Calculated properties

Within Boltzmann equation in r2SCAN, with Ba's mass set to 40.1, BaCaNb4O8 (P21/m) (temperature: 300, mass of: Ba, mass: 40.1) is found to have a relative coherence contribution to the lattice thermal conductivity at room temperature (BTE, r2SCAN, one element's mass changed) of 2 %, a four-phonon scattering fraction for heat-carrying modes at room temperature from the Boltzmann transport equation with r2SCAN and an altered atomic mass for one element of 3 %, a phonon MFP at 50% κL accumulation at room temperature from the r2SCAN BTE with the atomic mass of one element modified of 68.3 nm, a BTE-calculated LTC along the a axis at room temperature using r2SCAN with one element assigned a different mass of 30.46 W m⁻¹ K⁻¹, a r2SCAN lattice thermal conductivity κ_lat in the b direction at room temperature from the Boltzmann transport equation with one element's mass altered of 27.77 W m⁻¹ K⁻¹ and a κL along c at room temperature (r2SCAN BTE, mass of one atomic species changed) of 8.96 W m⁻¹ K⁻¹.
YOBr (yttrium oxide bromide) (R-3m, No. 166) (temperature: 300, mass of: Y, mass: 132.0) was studied in Boltzmann equation in r2SCAN+rVV10, with Y's mass set to 132, where its relative coherence contribution to the lattice thermal conductivity at room temperature (BTE, r2SCAN, one element's mass changed) equals 1 %, its four-phonon scattering fraction for heat-carrying modes at room temperature from the Boltzmann transport equation with r2SCAN and an altered atomic mass for one element equals 6 % and its phonon MFP at 50% κL accumulation at room temperature from the r2SCAN BTE with the atomic mass of one element modified equals 49.2 nm.
Within Boltzmann equation in r2SCAN, with Nb's mass set to 50.9, schiavinatoite (NbBO4) (temperature: 300, grain: 20, mass of: Nb, mass: 50.9) is found to have a relative coherence contribution to the lattice thermal conductivity at room temperature (BTE, r2SCAN, one element's mass changed) of 1 %, a four-phonon scattering fraction for heat-carrying modes at room temperature from the Boltzmann transport equation with r2SCAN and an altered atomic mass for one element of 2 %, a phonon MFP at 50% κL accumulation at room temperature from the r2SCAN BTE with the atomic mass of one element modified of 75.3 nm and a κl,avg (T = 300 K, grain size 20 nm, BTE/r2SCAN, mass of one species altered) of 12.96 W m⁻¹ K⁻¹.